Calculated properties

* CaLaNO [R3m]: HSE06+BSE (remark: doubtful) ground-state direct-exciton binding energy 0.304 eV, refractive index n at 589 nm with electron-hole interaction 2.595